Calculated properties

Y5Ir4Si10 in P4/mbm
functional: r²SCAN, from the Fermi surface
average plasma frequency: 2.87 eV

Fe3Ga4 in C2/m
functional: r²SCAN, from the Fermi surface
average plasma frequency: 1.50 eV

Ni4GaGe3 in Pmc21
functional: r²SCAN, from the Fermi surface
average plasma frequency: 4.46 eV

Sr3Au2 in R-3
functional: r²SCAN, from the Fermi surface
average plasma frequency: 2.28 eV

K5Sb2P2 in C2/m
functional: r²SCAN, from the Fermi surface
average plasma frequency: 1.18 eV

Au5ZnIn in Cmcm
functional: r²SCAN, from the Fermi surface
average plasma frequency: 6.86 eV

Ba2Al in C2/m
functional: r²SCAN, from the Fermi surface
average plasma frequency: 1.84 eV

LiZr3Te6 in P-31m
functional: r²SCAN+rVV10, from the Fermi surface
average plasma frequency: 2.63 eV

SrNb4O6 in P4/mmm
functional: r²SCAN, from the Fermi surface
average plasma frequency: 3.04 eV

Zr2PTe2 in R-3m
functional: r²SCAN, from the Fermi surface
average plasma frequency: 3.69 eV

AgCd3 in P-6m2
functional: r²SCAN, from the Fermi surface
average plasma frequency: 7.75 eV

Sr3Pd2 in R-3
functional: r²SCAN+rVV10, from the Fermi surface
average plasma frequency: 2.22 eV